crystal; space group; case; theory; remark; result; expt.
scandium cobalt gallium germanide Sc₃CoGa₃Ge₂; #189; -; HSE12s; -; density of states within about 0.2 eV of the Fermi energy 0.206 states/eV per atom; -
TmCd₃ intermetallic; #221; -; SevenNet-l3i5 (machine-learned potential); -; ΔEf -0.24 eV/atom; -
NiSi (nickel monosilicide); #59; +2.25% shear strain between [001] and [010]; HSE06; -; theoretical band gap Eg 0.00 eV; unstrained NiSi (Pnma): band gap 0 eV (metallic, no gap)
In5AlP5Sb; P3m1; -1% uniaxial strain along [1-100]; GGA-PBEsol; -; mean atomic volume 25.8 Å3/atom; -
SnBrCl; #65; -; GGA-PBEsol; -; mh* (harmonic average over directions) 0.620 m0; -
OsO₂F₄; #169; +1.5% biaxial strain in the (0001) plane, other dimensions held; r2SCAN+D3(BJ); -; average electron effective mass 4.19 m0; -
lead cadmium sulfide Pb₃CdS₄; #215; -; r²SCAN; -; median ħω of optical transitions 4.708 eV; -
InK₄BrCl₄; #8; +1.2% biaxial strain in the (001) plane; GGA-PBEsol; -; "mh* (harmonic average over directions) 0.938 m0; elastic strain energy 0.624 meV/atom; mean in-plane stress (negative in compression) 0.402 GPa"; -
tungsten vanadium oxide WVO₄; #109; -; rMGGAC; -; density of states within about 0.4 eV of the Fermi energy 0.349 states/eV per atom; -
gold indium antimonide Au₃InSb₂; #63; -1% uniaxial strain along [100]; SCAN; -; mean atomic volume 22.6 Å3/atom; -
BaAlGeH; P3m1; -; GGA-PBEsol; -; mh* (harmonic average over directions) 0.608 m0; -
Mg7Cd; P-6m2; -; GGA-PBEsol; -; mean atomic volume 21.9 Å3/atom; -
Zn₂Pb₃S₂Te₃; #44; -; r²SCAN; -; mean atomic volume 34.0 Å3/atom; -
iridium bismuth telluride IrBiTe; #31; -; MACE-MPA-0 (machine-learned potential); -; lowest optical phonon frequency at Γ (imaginary shown as negative) 63.01 cm-1; -
SbCl5; P21/c; -; rVV10; without LO-TO splitting; highest-frequency Γ mode without LO–TO splitting 349 cm-1; -
Ga4NP2As; P3m1; P3m1 order with 30% unlike pairs; GGA-PBEsol; -; theoretical band gap Eg 0.00 eV; -